| formula | symmetry | theory | remark | ΔE$_{f}$ [eV/atom] |
|---|---|---|---|---|
| HfZnCu$_{2}$S$_{4}$ | I-4, No. 82 | r2SCAN-L | doubtful: it includes the strain energy of another functional's geometry | -0.92 |